{"compound": "Al2SiO5", "space_group": "Pnnm", "system": "Bi substituting for Si, 1 in 4", "method": "mBJ", "net spin moment of the cell [μB]": 1, "largest spin moment on one atom [μB]": 0.227}
{"compound": "La3CoGaS7", "space_group": "P63", "system": "neutral Cu interstitial, 24-atom cell", "method": "PBEsol", "net spin moment of the cell [μB]": 5, "largest spin moment on one atom [μB]": 2.017}
{"compound": "Zr5FeSb3", "space_group": "P63/mcm", "system": "Bi substituting for Sb, 1 in 12", "method": "HSE06", "remark": "doubtful: the cell may not be fully relaxed", "net spin moment of the cell [μB]": 6.71, "largest spin moment on one atom [μB]": 2.468}
{"compound": "PtTeCl₂", "space_group": "P2₁/m, No. 11", "system": "Cl-site O (1-fold site), 1 of 16 replaced", "method": "MS-B86bl", "net spin moment of the cell [μB]": 1, "largest spin moment on one atom [μB]": 0.261}
{"compound": "melilite-type MnSr₂Ge₂OS₆", "system": "O-site Cl, 1 of 4 replaced", "method": "r2SCAN+rVV10", "remark": "not the ground state", "net spin moment of the cell [μB]": 19, "largest spin moment on one atom [μB]": 4.259}
{"compound": "cesium tribromocuprate(II)", "space_group": "I4/mmm, No. 139", "system": "neutral vacancy on the Cu sublattice (4-fold site), calculated in a cell of 30 atoms", "method": "r2SCAN", "net spin moment of the cell [μB]": 1.05, "largest spin moment on one atom [μB]": 0.440}
{"compound": "La₂TeH₄", "space_group": "R3̄m, No. 166", "system": "Te-site P, 14.3% P substitution", "method": "PBEsol", "remark": "doubtful", "net spin moment of the cell [μB]": 0.423, "largest spin moment on one atom [μB]": 0.193}
{"compound": "SrTa2O6", "space_group": "Pnma", "system": "Na substituting for Sr, 1 in 4", "method": "r2SCAN-L", "net spin moment of the cell [μB]": 1, "largest spin moment on one atom [μB]": 0.120}